Compound	Space group	Functional	Calculated Eg (direct) [eV]
bismuth scandium selenide BiScSe₃	C2/m	hybrid DFT (HSE06)	1.86